We ran r2SCAN+rVV10 on AgIn3Sb2Te2 (space group No. 115) (600 K) and found that its κ_lat (a axis) is 1.2 W/m-K, its LTC along the b-axis is 1.2 W/m-K and its LTC along the c-axis is 0.79 W/m-K. When ZnPtTeO6 (space group No. 102) (300 K) is calculated with r2SCAN meta-GGA, the phonon thermal conductivity (κph) is 17 W/m-K, the isotopically pure lattice thermal conductivity is 18 W/m-K, the lattice thermal conductivity of a polycrystal with 100 nm grains is 10 W/m-K, the lattice thermal diffusivity is 6.2 mm²/s, the volumetric heat capacity at constant volume is 2.78 MJ/(m³ K) and the heat-capacity-weighted anharmonic phonon linewidth as a percentage of frequency is 0.86. We ran r2SCAN meta-GGA on orthorhombic CsH2AsO4 (300 K) and found that its κ_lat (a axis) is 1.8 W/m-K, its LTC along the b-axis is 1.7 W/m-K and its LTC along the c-axis is 0.77 W/m-K. We ran r2SCAN+U on La3VO6 (space group Cmc21) (at 300 K) and found that its phonon thermal conductivity (κph) is 2.7 W/m-K, its isotopically pure lattice thermal conductivity is 2.7 W/m-K, its lattice thermal conductivity of a polycrystal with 100 nm grains is 2.0 W/m-K, its lattice thermal diffusivity is 1.2 mm²/s, its volumetric heat capacity at constant volume is 2.18 MJ/(m³ K) and its heat-capacity-weighted anharmonic phonon linewidth as a percentage of frequency is 2.9. We ran r2SCAN+U on CaV(CO3)2 (space group R-3) (at 600 K) and found that its κ_lat (a axis) is 3.8 W/m-K, its LTC along the b-axis is 3.8 W/m-K and its LTC along the c-axis is 3.1 W/m-K. When Ba2MnHfSe5 (space group No. 36) (600 K) is calculated with r2SCAN+rVV10, the κ_lat (a axis) is 1.1 W/m-K, the LTC along the b-axis is 0.45 W/m-K and the LTC along the c-axis is 0.51 W/m-K. When SrYCuSe2S (space group No. 63) (300 K) is calculated with r2SCAN meta-GGA, the κ_lat (a axis) is 3.0 W/m-K, the LTC along the b-axis is 1.5 W/m-K and the LTC along the c-axis is 1.7 W/m-K. When ZnScAlO4 (space group No. 74) (600 K) is calculated with r2SCAN meta-GGA, the κ_lat (a axis) is 7.0 W/m-K, the LTC along the b-axis is 7.1 W/m-K and the LTC along the c-axis is 6.9 W/m-K. We ran r2SCAN+rVV10 on MgCdTeSe (space group R3m) (at 300 K) and found that its κ_lat (a axis) is 7.0 W/m-K, its LTC along the b-axis is 7.0 W/m-K and its LTC along the c-axis is 5.6 W/m-K. We ran r2SCAN meta-GGA on BaCaGe (space group Pnma) (at 600 K) and found that its κ_lat (a axis) is 0.64 W/m-K, its LTC along the b-axis is 0.77 W/m-K and its LTC along the c-axis is 0.70 W/m-K. We ran r2SCAN meta-GGA on La3O3S (space group R-3) (at 300 K) and found that its κ_lat (a axis) is 9.5 W/m-K, its LTC along the b-axis is 9.5 W/m-K and its LTC along the c-axis is 6.0 W/m-K. When LaTeF (space group No. 194) (600 K) is calculated with r2SCAN meta-GGA, the phonon thermal conductivity (κph) is 2.1 W/m-K, the isotopically pure lattice thermal conductivity is 2.1 W/m-K, the lattice thermal conductivity of a polycrystal with 100 nm grains is 1.8 W/m-K, the lattice thermal diffusivity is 1.3 mm²/s, the volumetric heat capacity at constant volume is 1.68 MJ/(m³ K) and the heat-capacity-weighted anharmonic phonon linewidth as a percentage of frequency is 3.9.